Calculated properties

Li4AlSbO6 (C2); r2SCAN meta-GGA; bulk modulus: 114 GPa